First-principles data

According to HSE06, V substituting for Cr (12-fold site) in Cr23C6 (Fm-3m) (1 in 23) has a density of states within about 0.4 eV of the Fermi level of 0.492 states/eV per atom.